compound, case, theory, remark, "reaction energy per molecule (from the uncoated surface and the gas, negative if favourable) [eV]"
bare (-111) surface of the monoclinic polymorph of HfO2, "ordered monolayer of the thiol C11H22S (R-SH → RS* + H*, R = undec-10-enyl, H* on a surface anion), 2.29 molecules per nm², 1 per cell", r²SCAN+rVV10 on rev-vdW-DF2 geometries, not checked against measurements, -2.66